{"compound": "Zr2Sn2S4TeSe3", "system": "sheet", "method": "PET-OMat-S (machine-learned potential)", "energy of mixing from ZrSnS2Se2 and ZrSnS2Te2 as such sheets [meV/atom]": 1.425}